* the gas-phase ligand exchange PtH(CH3)(CO)2 + BH3 → PtH2(CO)2 + BH2CH3: ωB97M-V//ωB97X-D3(BJ) κ$_{Eckart}$ (highest TS, 100 °C) 1, κ$_{Eckart}$ (highest TS, 200 °C) 1, κ$_{Eckart}$ (highest TS, 300 °C) 1, κ$_{Eckart}$ (highest TS, 400 °C) 1
* gas-phase reaction between CrO$_{2}$Cl$_{2}$ and SiH$_{2}$Cl$_{2}$ yielding the addition product CrO(SiH$_{2}$ClO)Cl$_{3}$: ωB97M-V//ωB97X-D3(BJ) κ$_{Eckart}$ (highest TS, 100 °C) 1, κ$_{Eckart}$ (highest TS, 200 °C) 1, κ$_{Eckart}$ (highest TS, 300 °C) 1, κ$_{Eckart}$ (highest TS, 400 °C) 1
* gas-phase oxidative addition WCp2 + Cl2 → WCp2Cl2: ωB97M-V//ωB97X-D3(BJ) Eckart tunnelling factor for the highest-energy transition state of the triplet pathway at 100 °C 1, Eckart tunnelling factor for the highest-energy transition state of the triplet pathway at 200 °C 1, Eckart tunnelling factor for the highest-energy transition state of the triplet pathway at 300 °C 1, Eckart tunnelling factor for the highest-energy transition state of the triplet pathway at 400 °C 1
* the gas-phase abstraction Ni(dmap)2 + CH3 → Ni(CH3N(CH3)CHCH(CH3)O)(dmap) + CH4, dmap: 1-dimethylamino-2-propoxide: ωB97M-V//ωB97X-D3(BJ) κ$_{Eckart}$ (highest TS, 100 °C) 11, κ$_{Eckart}$ (highest TS, 200 °C) 3.9, κ$_{Eckart}$ (highest TS, 300 °C) 2.5, κ$_{Eckart}$ (highest TS, 400 °C) 1.9
* gas-phase ligand exchange NbH3Cp2 + AlH3 → NbH4Cp + AlH2Cp: ωB97M-V//ωB97X-D3(BJ) κ$_{Eckart}$ (highest TS, 100 °C) 1, κ$_{Eckart}$ (highest TS, 200 °C) 1, κ$_{Eckart}$ (highest TS, 300 °C) 1, κ$_{Eckart}$ (highest TS, 400 °C) 1
* gas-phase reaction Si(OCH3)3(CH2CH2CH3) + cyclo[NHSiH2NHSiH2] → Si(OCH3)2(CH2CH2CH3)(NHSiH2NHSiH2OCH3), second reactant: a molecular model of a silazane ring of two Si; surface modeled: silicon nitride: ωB97M-V//ωB97X-D3(BJ) κ$_{Eckart}$ (highest TS, 100 °C) 1, κ$_{Eckart}$ (highest TS, 200 °C) 1, κ$_{Eckart}$ (highest TS, 300 °C) 1, κ$_{Eckart}$ (highest TS, 400 °C) 1
* BBr$_{2}$OCH$_{3}$ + CH$_{3}$OH → BBr(OCH$_{3}$)$_{2}$ + HBr (gas-phase protonolysis): ωB97M-V//ωB97X-D3(BJ) κ$_{Eckart}$ (highest TS, 100 °C) 1.1, κ$_{Eckart}$ (highest TS, 200 °C) 1.1, κ$_{Eckart}$ (highest TS, 300 °C) 1, κ$_{Eckart}$ (highest TS, 400 °C) 1
* the gas-phase insertion Sn(CH3)4 + SiHCl → Sn(SiHClCH3)(CH3)3: ωB97M-V//ωB97X-D3(BJ) κ$_{Eckart}$ (highest TS, 100 °C) 1.1, κ$_{Eckart}$ (highest TS, 200 °C) 1, κ$_{Eckart}$ (highest TS, 300 °C) 1, κ$_{Eckart}$ (highest TS, 400 °C) 1